When a (112̄0)-oriented surface of trigonal B₃AlN₄ (P3m1) (6.7 Å thin film) is calculated with HSE06@PBE, the CBM depth below vacuum is 2.7 eV.